Simulation summary

ZnSiP (space group C2/m)
functional: r2SCAN
Zn-projected ⟨ω$_{ph}$⟩: 142 1/cm
Si-projected ⟨ω$_{ph}$⟩: 322 1/cm
P-projected ⟨ω$_{ph}$⟩: 300 1/cm

rutile ZnF$_2$, conduction-band electrons
functional: r2SCAN + SOC
(S²σ/τ)_max at T = 300 K: 2.8 ×10¹⁰ W/(m K² s)
(S²σ/τ)_max at T = 600 K: 7.9 ×10¹⁰ W/(m K² s)
(S²σ/τ)_max at T = 900 K: 14 ×10¹⁰ W/(m K² s)

Y2TiVO6 (space group P21/c)
functional: r2SCAN+U
vibrational Helmholtz energy A$_{vib}$ at 50 K: 64 meV atom⁻¹
vibrational Helmholtz energy A$_{vib}$ at 100 K: 63 meV atom⁻¹
vibrational Helmholtz energy A$_{vib}$ at 200 K: 55 meV atom⁻¹
vibrational Helmholtz energy A$_{vib}$ at 298 K: 39 meV atom⁻¹
vibrational Helmholtz energy A$_{vib}$ at 600 K: -45 meV atom⁻¹
vibrational Helmholtz energy A$_{vib}$ at 1000 K: -212 meV atom⁻¹

PdO$_2$ (space group P6$_3$mc), 600 K
functional: r2SCAN+rVV10
lattice thermal conductivity along the a axis within a single 100 nm grain: 72 W m-1 K-1
b-axis κ$_{ph}$ within one 100 nm crystallite: 72 W m-1 K-1
c-axis lattice thermal conductivity of a single 100 nm grain: 1.6 W m-1 K-1

LaInTeO$_6$ (space group P$\bar{3}$1c), 300 K
functional: r2SCAN
heat-carrier mean free path (median): 30 nm
median v$_g$ (heat carriers): 2.7 km/s
median phonon scattering time for heat-carrying modes: 10 ps

Pd$_{23}$Pt$_6$Sb (space group I4/mmm), Sb 3d photoelectron line, reference: antimony, in space group 166
functional: r2SCAN
binding energy E$_B$ (E$_F$ = 0): 528.57 eV
binding energy shift ΔE$_B$: 0.37 eV
initial-state BE shift: 0.20 eV
final-state contribution to the core-level shift: 0.17 eV

SnHgCu₂SeS₃ (space group Cm, #8), electrons as charge carriers
functional: HSE06 + SOC
(S²σ/τ)_max at T = 300 K: 1.1 ×10¹⁰ W/(m K² s)
(S²σ/τ)_max at T = 600 K: 3.4 ×10¹⁰ W/(m K² s)
(S²σ/τ)_max at T = 900 K: 7.8 ×10¹⁰ W/(m K² s)

Ge$_5$Te$_4$Se (space group C2/m), holes
functional: r2SCAN + SOC
remark: The undoped crystal's own electrons and holes change the coefficient by 10 μV/K or more up to 10¹⁸ per cm³ at 300 K, up to 10¹⁹ at 600 K and up to 10²⁰ at 900 K, and the second set's often at heavier doping and lower temperature too. Those values hang on the gap, and on giving electrons and holes the same relaxation time. r2SCAN usually makes a gap too narrow. HSE06 gives these bands a gap of 0.28 eV
thermoelectric power at 300 K and a carrier density of 1e+18 cm⁻³: 167 μV K⁻¹
thermoelectric power at 300 K and a carrier density of 1e+19 cm⁻³: 106 μV K⁻¹
thermoelectric power at 300 K and a carrier density of 1e+20 cm⁻³: 73 μV K⁻¹
thermoelectric power at 300 K and a carrier density of 1e+21 cm⁻³: 31 μV K⁻¹

K$_2$Pb$_2$Ge$_2$O$_7$ (space group P$\bar{3}$), holes
functional: r2SCAN + SOC
thermoelectric power at 900 K and a carrier density of 1e+18 cm⁻³: 784 μV K⁻¹
thermoelectric power at 900 K and a carrier density of 1e+19 cm⁻³: 586 μV K⁻¹
thermoelectric power at 900 K and a carrier density of 1e+20 cm⁻³: 387 μV K⁻¹
thermoelectric power at 900 K and a carrier density of 1e+21 cm⁻³: 189 μV K⁻¹

SrLaCuTe$_2$Se (space group Cmcm)
functional: r2SCAN and r2SCAN+rVV10
clamped-ion dielectric permittivity ε(∞): 7.86
ionic permittivity: 7.29
refractive index: 2.80
double refraction: 0.085
electronic zero-frequency reflectivity R(0): 0.225
high-frequency polarizability α$_∞$: 29.1 Å³ per formula unit

Rb$_2$LiVS$_4$ (space group Fddd)
functional: r2SCAN+rVV10
vibrational Helmholtz energy A$_{vib}$ at 50 K: 38 meV atom⁻¹
vibrational Helmholtz energy A$_{vib}$ at 100 K: 33 meV atom⁻¹
vibrational Helmholtz energy A$_{vib}$ at 200 K: 12 meV atom⁻¹
vibrational Helmholtz energy A$_{vib}$ at 298 K: -19 meV atom⁻¹
vibrational Helmholtz energy A$_{vib}$ at 600 K: -154 meV atom⁻¹
vibrational Helmholtz energy A$_{vib}$ at 1000 K: -392 meV atom⁻¹

La₂ScVS₆ (space group P2₁/c, no. 14)
functional: r2SCAN
average on-site harmonic force constant for lanthanum: 104 N/m
average on-site harmonic force constant for scandium: 133 N/m
average on-site harmonic force constant for vanadium: 141 N/m
average on-site harmonic force constant for sulfur: 106 N/m